compound; symmetry; theory; remark; maximum zone-center phonon frequency (no LO-TO splitting) [cm-1]
Na2CuAsTe4; I-42m; PBEsol; without LO-TO splitting; 202